{"compound": "OH-terminated amorphous Al₂O₃ (7.2 OH nm⁻²)", "system": "MoO2Cl2 adsorbed on a full inhibitor layer of HCOOH (bound by HCOOH + OH* → CHO2* + H2O; 4.5 per nm²), in-plane cell area 1.11 nm²", "method": "rev-vdW-DF2//r²SCAN+rVV10", "remark": "not checked against measurements; one patch of a glass that a learned potential made; the slab has a lower form", "molecular adsorption energy (negative if bound) [eV]": -0.83}
{"compound": "bare TiN(100)", "system": "bis(tert-butylimido)bis(dimethylamido)molybdenum adsorbed, 1.78 nm² cell", "method": "optB88-vdW//r²SCAN+rVV10", "remark": "not checked against measurements", "molecular adsorption energy (negative if bound) [eV]": -3.94}
{"compound": "β-Si3N4(0001) with 6.0 OH and 6.0 NH per nm²", "system": "bis(cyclopentadienyl)ruthenium adsorbed, 1.50 nm² cell", "method": "optB88-vdW//r²SCAN+rVV10", "remark": "not checked against measurements; the slab has a lower form", "molecular adsorption energy (negative if bound) [eV]": -0.76}
{"compound": "bare Ru(0001)", "system": "bis(ethylcyclopentadienyl)ruthenium adsorbed on a full inhibitor layer of benzaldehyde (bound by benzaldehyde → C7H5O* + ½ H2; 2.5 per nm²), 1.57 nm² cell", "method": "rev-vdW-DF2//r²SCAN+rVV10", "remark": "not checked against measurements", "molecular adsorption energy (negative if bound) [eV]": -0.89}
{"compound": "OH-terminated amorphous SiO₂ (4.1 OH nm⁻²)", "system": "MoO2Cl2 adsorbed on a full inhibitor layer of pinacolborane (bound by HBpin + H* → BC6H12O2* + H2; 2.8 per nm²), less one molecule per cell,, in-plane cell area 1.45 nm²", "method": "optB88-vdW//r²SCAN+rVV10", "remark": "not checked against measurements; one patch of a glass that a learned potential made; the slab has a lower form", "molecular adsorption energy (negative if bound) [eV]": -0.78}
{"compound": "bare W(110)", "system": "HfI4 adsorbed on a full inhibitor layer of 3-hexyne (bound by hexyne → C6H9* + ½ H2; 3.4 per nm²), less one molecule per cell,, 1.48 nm² cell", "method": "r²SCAN+rVV10", "remark": "not checked against measurements", "molecular adsorption energy (negative if bound) [eV]": -0.88}
{"compound": "clean Cu(111)", "system": "tricarbonyl(trimethylenemethane)ruthenium adsorbed on a full inhibitor layer of 1,3-dimethylimidazol-2-ylidene (bound by IMe → C5H7N2* + ½ H2; 3.4 per nm²), in-plane cell area 1.48 nm²", "method": "r²SCAN+rVV10", "remark": "not checked against measurements", "molecular adsorption energy (negative if bound) [eV]": -0.48}
{"compound": "amorphous HfO2 with 6.7 OH per nm²", "system": "(2,4-dimethylpentadienyl)(ethylcyclopentadienyl)ruthenium adsorbed, 1.19 nm² cell", "method": "HSE06-D3(BJ)//r²SCAN+rVV10", "remark": "not checked against measurements; one patch of a glass that a learned potential made", "molecular adsorption energy (negative if bound) [eV]": -1.63}
{"compound": "clean Mo(110)", "system": "MoO2Br2 adsorbed, in-plane cell area 1.12 nm²", "method": "RPBE//r²SCAN+rVV10", "remark": "not checked against measurements; the adsorbed molecule has a nearly broken bond", "molecular adsorption energy (negative if bound) [eV]": -2.92}
{"compound": "w-CoO(0001) with a bridging OH density of 5.7 × 10¹⁴ cm⁻² (Co native oxide model)", "system": "bis(ethylcyclopentadienyl)ruthenium adsorbed on a full inhibitor layer of acetylacetone (enol) (bound by Hacac + OH* → C5H7O2* + H2O; 2.8 per nm²), less one molecule per cell,, in-plane cell area 1.40 nm²", "method": "optB88-vdW//r²SCAN+rVV10", "remark": "not checked against measurements; this method nearly closes the oxide's gap", "molecular adsorption energy (negative if bound) [eV]": -1.02}